trigonal Li1 Mn1 Na1 Te2 [P3m1] was studied in HSE06 hybrid DFT, where its calculated electronic band gap equals 2.61 eV.